Calculated properties

The (20-21) surface of LiMnO4·3H2O (space group P63mc) (no spin) was studied in r2SCAN+rVV10, where its surface energy equals 0.35 J/m2. Within r2SCAN, the (102) surface of CuZn2AlS4 (space group I-42m) is found to have a surface energy of 0.64 J/m2. Li2AgF5(112) (space group C2/m, no. 12) was studied in r2SCAN (remark: perhaps lowered by a distortion), where its surface energy equals 0.01 J/m2. Within r2SCAN+rVV10, C6H14N4(010) (space group P2_1/c, no. 14) is found to have a surface energy of 0.17 J/m2. Within r2SCAN, the (100) surface of CaPrNi2O6 (space group Pmn21) is found to have a surface energy of 1.36 J/m2. Within r2SCAN, ordered Ba1.5Sr0.5CaMoO6(111) (space group P-4m2, no. 115) is found to have a surface energy of 1.02 J/m2. The (110) surface of Hg3ZnTe4 (space group I-42m) was studied in r2SCAN, where its surface energy equals 0.19 J/m2. Mn2Pd3(111) (space group Cmmm, no. 65) was studied in r2SCAN, where its surface energy equals 1.78 J/m2. Within r2SCAN+rVV10, CdGaSbS(122) (space group Pmn2_1, no. 31) is found to have a surface energy of 0.60 J/m2. orthorhombic perovskite neodymium scandate(001) was studied in r2SCAN+U, where its surface energy equals 1.48 J/m2. Within r2SCAN, CrTa2S6(10-12) (space group P-31m, no. 162) is found to have a surface energy of 0.37 J/m2. Within r2SCAN, SrAu3Ga4(102) (space group P4/mmm, no. 123) is found to have a surface energy of 0.82 J/m2. Within r2SCAN, cubic VFeSb(100) is found to have a surface energy of 1.53 J/m2. Within r2SCAN, the (101) surface of ditantalum silicide (Ta2Si) (space group I4/mcm, no. 140) is found to have a surface energy of 2.78 J/m2. Mo3Si4(103) (space group I4/mmm, no. 139) was studied in r2SCAN, where its surface energy equals 2.50 J/m2. Within r2SCAN+rVV10, the (001) surface of arsenic(III) chloride (AsCl3) (space group P2_12_12_1, no. 19) is found to have a surface energy of 0.10 J/m2. TiP-type zirconium monophosphide(20-21) was studied in r2SCAN, where its surface energy equals 1.49 J/m2. Within r2SCAN, the (110) surface of Be2TeSe (space group I-42d) is found to have a surface energy of 0.47 J/m2. Within r2SCAN, TiNiPt6(113) (space group P4/mmm, no. 123) is found to have a surface energy of 2.09 J/m2. Within r2SCAN, Fe7Al12(01-1) (space group P-1, no. 2) is found to have a surface energy of 1.73 J/m2. Within r2SCAN, the (001) surface of Au3PSe4 (space group Pmn21) (remark: perhaps lowered by a distortion) is found to have a surface energy of 0.05 J/m2. Within r2SCAN, Y4ZnSe3(001) (space group I4/mmm, no. 139) is found to have a surface energy of 0.71 J/m2. Within r2SCAN, Ti3Ni4As4(10-1) (space group Pm, no. 6) (spin-unpolarized) is found to have a surface energy of 1.49 J/m2. Ca2PF(001) (space group Pmmn, no. 59) was studied in r2SCAN, where its surface energy equals 0.69 J/m2. Within r2SCAN, ordered Zr0.5Ti1.5C(0001) (space group P-3m1, no. 164) is found to have a surface energy of 1.47 J/m2. hexagonal Mg2Ni(10-10) (spin-unpolarized) was studied in r2SCAN, where its surface energy equals 1.26 J/m2. Hf2NbIn(331) (space group Fm-3m, no. 225) was studied in r2SCAN, where its surface energy equals 1.95 J/m2. The (103) surface of CaGa2SnN4 (space group I-42m) was studied in r2SCAN, where its surface energy equals 1.43 J/m2. Within r2SCAN, the (001) surface of AgHg2AlS4 (space group I-42m) is found to have a surface energy of 0.19 J/m2. Within r2SCAN, LiAgF4(31-1) (space group C2/c, no. 15) is found to have a surface energy of 0.34 J/m2. The (102) surface of Ag2GaBS4 (space group I-4) was studied in r2SCAN, where its surface energy equals 0.42 J/m2. LaCu2GaGe(111) (space group P4/nmm, no. 129) was studied in r2SCAN, where its surface energy equals 1.26 J/m2.